With rev-vdW-DF2//r²SCAN+rVV10, we obtain for Si2Cl6 adsorbed on the hydroxylated monoclinic HfO2 (-111) surface (2.3 terminal OH/nm² and 2.3 bridging OH/nm²) (molecular adsorbate, areal density 0.76 nm⁻²) (remark: not checked against measurements; partly dissociated, with a bond stretched by over 18%; at best metastable, as a reacted form is lower in r2SCAN+rVV10) an adsorption energy (negative if bound) of -1.51 eV.
Calculations on SiH3I adsorbed on Co/Si-terminated CoSi(100) with detailed balance with unit sticking on optB88-vdW//rev-vdW-DF2 (remark: the same calculation in rev-vdW-DF2 missed its lab check on binding energies; some starts fell apart, so it may be short-lived) yield a log10 k_des(200 °C) in s⁻¹ of -3.5, a log10 k_des(300 °C) in s⁻¹ of 0.0 and a log10 k_des(400 °C) in s⁻¹ of 2.4.
Calculations on rutile-structured TiO2 with 1 beryllium substituted for titanium and 1 missing oxygen atom per 8 formula units (lowest in energy of the configurations sampled, zero-stress P1 structure, undistorted rutile axes a ≤ b, monodomain at 0 K with strain held fixed) with r²SCAN+rVV10 with PBEsol's Born charges and ε∞ (remark: this method missed its lab check; the cell is polar, so this may be a frozen ferroelectric's response; undoped rutile TiO2 comes out much too soft) yield a smallest eigenvalue of the static dielectric tensor of 39.3, a median eigenvalue of the static permittivity tensor εs of 49.7 and a largest eigenvalue of the static dielectric tensor of 57.2.
Calculations on TaN (P-6m2, #187) (WC-type crystal, 1D strain normal to (11-20), transverse cell dimensions held constant) with DFT-r2SCAN yield a minimum eigenvalue of the acoustic tensor at 21% tensile strain of 32.6 GPa.